DFT results

We ran ωB97M-V//ωB97X-D3(BJ) on gas-phase ligand exchange between TaBr5 and Al(CH3)2Cl to form TaBr4Cl and Al(CH3)2Br (remark: not checked against measurements) and found that its enthalpy of reaction at 298 K is -3.4 kJ/mol, its reaction Gibbs energy ΔrG at 100 °C and 1 bar is -6.2 kJ/mol, its reaction Gibbs energy ΔrG at 200 °C and 1 bar is -7.1 kJ/mol, its reaction Gibbs energy ΔrG at 300 °C and 1 bar is -8.0 kJ/mol and its reaction Gibbs energy ΔrG at 400 °C and 1 bar is -8.9 kJ/mol.
We ran r2SCAN-D4//ωB97X-D3(BJ) on the oxidative addition (OA) of gaseous NH3 to gaseous Ir(acac)(CO)2 giving gaseous IrH(acac)(NH2)(CO)2 (acac: acetylacetonate) (remark: the same calculation in ωB97M-V missed its lab check on transition metals' reaction enthalpies; the path may end in a higher isomer of the product) and found that its enthalpy of reaction at 298 K is 78.4 kJ/mol.
We ran r2SCAN-D4//PBE0-D3(BJ) on the gas-phase reaction SiH3CH2CHCH2 → SiH3CHCHCH2 + H (remark: not checked against measurements) and found that its reaction enthalpy at 298 K is 329.9 kJ/mol.
When the gas-phase reaction GaCl2(OiPr) → GaCl2(OH) + propene is calculated with ωB97M-V//PBE0-D3(BJ) (remark: not checked against measurements), the reaction enthalpy at 298 K is 60.8 kJ/mol, the ΔGr at 298 K and 1 bar is 8 kJ/mol, the ΔGr at 500 K and 1 bar is -30 kJ/mol and the ΔGr at 700 K and 1 bar is -68 kJ/mol.
When the gas-phase reaction NbBr5 → NbBr4 + Br is calculated with optB88-vdW//PBE0-D3(BJ) (remark: not checked against measurements), the reaction enthalpy at 298 K is 245.7 kJ/mol.
We ran ωB97M-V//PBE0-D3(BJ) on the gas-phase reaction GaMe2(vinyl) → GaHMe2 + C2H2 (remark: not checked against measurements) and found that its reaction enthalpy at 298 K is 171.1 kJ/mol, its ΔGr at 298 K and 1 bar is 132 kJ/mol, its ΔGr at 500 K and 1 bar is 103 kJ/mol and its ΔGr at 700 K and 1 bar is 74 kJ/mol.
When the gas-phase reaction HCl + Si(NH2)4 → NH3 + SiCl(NH2)3 (second reactant: a molecular model of an amino group; surface modeled: silicon nitride) is calculated with CCSD(T)//ωB97X-D3(BJ) (remark: not checked against measurements), the enthalpy of reaction at 298 K is -38.1 kJ/mol.
We ran PBE0-D3(BJ) on the gas-phase reaction Ti(nPr)4 → TiH(nPr)3 + propene (remark: not checked against measurements) and found that its reaction enthalpy at 298 K is 132.9 kJ/mol and its reaction entropy at 298 K and 1 bar is 168 J/(mol K).
When the gas-phase reaction of WF6 with HN(CH3)2 to form W(N(CH3)2)F5 by proton transfer and HF elimination is calculated with CCSD(T)//ωB97X-D3(BJ) (remark: the same calculation in ωB97M-V missed its lab check on transition metals' reaction enthalpies), the enthalpy of reaction at 298 K is -1.5 kJ/mol.
We ran PBE0-D3(BJ) on the gas-phase reaction CoCp(CO)2 + H2O → Co(OH)(CO)2 + CpH (remark: not checked against measurements; a ground state's spin is unsure) and found that its reaction enthalpy at 298 K is 149.4 kJ/mol and its reaction entropy at 298 K and 1 bar is 69 J/(mol K).
We ran PW6B95-D3(BJ)//ωB97X-D3(BJ) on the gas-phase protolysis Pt(MeCp)(CH3)3 + N2H4 → Pt(NH2NH)(CH3)3 + MeCpH (MeCpH: 1-methylcyclopentadiene) (remark: the same calculation in ωB97M-V missed its lab check on transition metals' reaction enthalpies) and found that its enthalpy of reaction at 298 K is 141.0 kJ/mol.
We ran PBE0-D3(BJ)//ωB97X-D3(BJ) on the gas-phase ligand exchange Ta((CH3)3CN)(N(CH3)2)3 + AlH3 → TaH((CH3)3CN)(N(CH3)2)2 + AlH2(N(CH3)2) (remark: not checked against measurements) and found that its enthalpy of reaction at 298 K is -7.1 kJ/mol.
We ran PBE0-D3(BJ)//ωB97X-D3(BJ) on the insertion NbCl5(g) + SiCl2(g) → Nb(SiCl3)Cl4(g) (remark: the same calculation in ωB97M-V missed its lab check on transition metals' reaction enthalpies) and found that its enthalpy of reaction at 298 K is -149.5 kJ/mol.
When the gas-phase reaction InEt3 + NH3 → InEt2(NH2) + C2H6 is calculated with r2SCAN-D4//PBE0-D3(BJ) (remark: not checked against measurements), the reaction enthalpy at 298 K is -59.3 kJ/mol.
We ran CCSD(T)//ωB97X-D3(BJ) on the gas-phase protolysis Cu(Me-amd) + HI → CuI + HMe-amd (HMe-amd: N,N'-dimethylacetamidine, Me-amd: N,N'-dimethylacetamidinate) (remark: the same calculation in ωB97M-V missed its lab check on transition metals' reaction enthalpies) and found that its enthalpy of reaction at 298 K is -102.1 kJ/mol.
We ran CCSD(T)//ωB97X-D3(BJ) on the gas-phase ligand exchange Al(CH3)2Cl + BH3 → AlH(CH3)Cl + BH2CH3 (remark: not checked against measurements) and found that its enthalpy of reaction at 298 K is -4.9 kJ/mol.